ZrVC₂ (R-3m) was studied in r2SCAN, where its E_f equals -0.66 eV atom⁻¹. Within Boltzmann equation in r²SCAN, Na2Mg(CO3)2 (R-3) is found to have an off-diagonal fraction κOD/κL at 300 K (BTE, r2SCAN) of 16.07 %, a max/min LTC anisotropy at 300 K (DFT-r2SCAN + BTE) of 1.34, a r2SCAN phonon thermal conductivity κph in the direction of poorest heat conduction at 300 K of 2.62 W/m-K, a mean relative phonon linewidth at 300 K (BTE, r2SCAN) of 3.65 % and a direction-averaged lattice contribution to the thermal conductivity at 300 K from Boltzmann transport theory at the r2SCAN level of 3.22 W/m-K. a (101)-oriented Mn₃Al₂B₂ surface (P2/m) was studied in r2SCAN, where its specific surface energy equals 2.14 J m⁻². Ti₁₀Ga₃As₃ (P-62m) was studied in r2SCAN, where its ρ(300 K) for 8 nm × 8 nm wire (r2SCAN, SOC-corrected where applicable) equals 51.7 μΩ·cm, its Drude scattering time τ at 300 K equals 14.0 fs, its ρph(77 K) from Ziman's formula (r2SCAN, with any SOC correction) equals 9.05 μΩ·cm, its r2SCAN plasma frequency equals 2.20 eV, its d ln ρe-ph/dT at T = 300 K (r2SCAN, SOC-corrected where applicable) equals 0.378 % per K and its r2SCAN electrical resistivity anisotropy ratio (max/min, including any SOC correction) equals 2.37. PrPtIn (P-62m) was studied in r2SCAN, where its E_f equals -1.07 eV atom⁻¹. Within r2SCAN, TaOs2 (Cmcm) is found to have an atomic volume of 15.4 Å³/atom. a (123)-oriented Hg₂GeSiAs₄ surface (I-4) was studied in PBEsol, where its specific surface energy equals 0.56 J m⁻². Within r²SCAN+rVV10 with independent particles and HSE06's gap, at long wavelengths, Cu₂MgSiTe₄ (I-42m) is found to have an independent-particle birefringence Δn in the long-wavelength limit of 0.131 and a zero-frequency IPA refractive index n(0) of 2.94. double perovskite Ca₂ScNbO₆ was studied in HSE06, where its E_f equals -3.25 eV atom⁻¹. HfTa₃N₄ (Pm-3m) was studied in r2SCAN, where its median-to-maximum ratio of the plasma frequencies along the three principal axes equals 1, its solar-weighted absorptance of a planar surface equals 8 %, its visible light transmission (VLT) at 10 nm film thickness equals 35 %, its localized surface plasmon resonance quality factor −ε1/ε2 at 633 nm equals 5.03, its power reflection coefficient at 633 nm equals 93 % and its ΔR between polarizations at 633 nm equals 0 points. a (100)-oriented LaNi₄As₂ surface (P4₂/mnm) was studied in r2SCAN, where its work function φ equals 4.27 eV. SrCu₂O₂ (I4₁/amd) was studied in Boltzmann equation in r²SCAN+U, where its κC/(κP + κC) at T = 300 K (r2SCAN+U phonon BTE) equals 12.12 %, its lattice thermal conductivity anisotropy κ_max/κ_min at 300 K (r2SCAN+U) equals 1.09, its lattice thermal conductivity along the least conductive direction at 300 K (r2SCAN+U) equals 2.59 W/m-K, its r2SCAN+U average phonon linewidth-to-frequency ratio at 300 K equals 4.9 % and its average lattice thermal conductivity at 300 K from the Boltzmann transport equation with r2SCAN+U equals 2.67 W/m-K.